Simulation summary

At the PBEsol+D3 level, rhombohedral ordered Mg0.5Zn0.5Se [R3m] (remark: without LO-TO splitting) shows a highest phonon wavenumber at q = 0 (without LO–TO splitting) of 314 1/cm.
At the SCAN level, I_Se (site 1 of 3) in a sheet of arsenic selenide (with 16.7% iodine) (remark: doubtful) shows a net magnetic moment of the simulation cell (spin only) of 1 μ_B.
In experiments on bulk YNbO4 (C2/c), the optical gap is 4.3 eV (luminescence excitation spectrum). According to PBE0@PBE, a (100)-oriented monoclinic yttrium niobate surface [P21] (10.4 Å slab) has a calculated VBM–CBM gap of 5.47 eV.
At the DFT (r2SCAN) level, the (11-20) surface of Ga2CO [P3m1] (6.7 Å film) (remark: doubtful: it includes the strain energy of another functional's geometry) shows a surface energy of 1.17 J/m2.